Computed values

orthorhombic NbSnS2Se2 (space group #25) / DFT (r2SCAN) / DOS near E_F (about ±0.4 eV): 0.299 states/eV per atom
orthorhombic PdNiGeSi (space group #26), Pt-on-Ni substitution (PtNi), 1-in-8 replacement / revPBE / DOS near E_F (about ±0.4 eV): 0.286 states/eV per atom
GaAlPSb (space group R3m), O substituting for P, 1 in 7 / DFT (LDA) / DOS near E_F (about ±0.4 eV): 0.136 states/eV per atom
tetragonal Si3C (space group #115), P-on-Si substitution (PSi) (next to 4 Si), +1.2% (001) epitaxial strain, dopant fraction 1/24 / rev-vdW-DF2 / DOS near E_F (about ±0.4 eV): 0.095 states/eV per atom
orthorhombic ordered Zr0.5Ti0.5Si (space group #31), neutral Zr on the Ti site (ZrTi), 32-atom host supercell / DFT (r2SCAN) / DOS near E_F (about ±0.4 eV): 0.318 states/eV per atom
YCo4B (space group P6/mmm), La substituting for Y (20-fold site), 1 in 6 / DFT-PBEsol / DOS near E_F (about ±0.4 eV): 1.129 states/eV per atom / spin polarisation in the vicinity of the Fermi level: -52.13 % / total spin magnetic moment of the cell: 19.88 μ_B / maximum spin magnetic moment on a single atom: 1.523 μ_B
MAX-phase Mo2GaC, W-on-Mo substitution (WMo), 6.25% W substitution / DFT-PBEsol / DOS near E_F (about ±0.4 eV): 0.576 states/eV per atom
monoclinic AlB4N3P2 (space group #8), neutral Al on the P site (AlP) (4-fold site), 30-atom host supercell / DFT-PBE / DOS near E_F (about ±0.4 eV): 0.048 states/eV per atom
Be2Ge2As3P (space group Pm) / optB88-vdW / DOS near E_F (about ±0.4 eV): 0.058 states/eV per atom
cubic LiAg2Al (space group #225) / DFT-PBE (remark: doubtful) / DOS near E_F (about ±0.4 eV): 0.299 states/eV per atom
orthorhombic ordered Hf0.5Zr0.5B2 (space group #71) / DFT-PBEsol / DOS near E_F (about ±0.4 eV): 0.095 states/eV per atom
orthorhombic Zr4CN (space group #65), neutral N on the C site (NC), 24-atom host supercell / DFT-PBEsol / DOS near E_F (about ±0.4 eV): 0.573 states/eV per atom
orthorhombic Ta4Mo2SiCN4 (space group #44) / revTPSS / DOS near E_F (about ±0.4 eV): 0.345 states/eV per atom
orthorhombic ordered Si0.5Sn0.5 (space group #51), S-on-Sn substitution (SSn), 1-in-16 replacement / DFT (r2SCAN) / DOS near E_F (about ±0.4 eV): 0.095 states/eV per atom
marcasite-type NiSb2, Pb-on-Sb substitution (PbSb), 1-in-16 replacement / DFT-PBE / DOS near E_F (about ±0.4 eV): 0.444 states/eV per atom
Sn2GeSi (space group R3m) / SCAN / DOS near E_F (about ±0.4 eV): 0.181 states/eV per atom